- wurtz-stannite CdLi2SiS4, nickel-on-lithium substitution: r2SCAN with HSE06 band edges (remark: further charges may be stable) unpaired electron count at charge +2 3, unpaired electron count at charge +1 2, unpaired electron count at charge 0 1, unpaired electron count at charge -1 0.00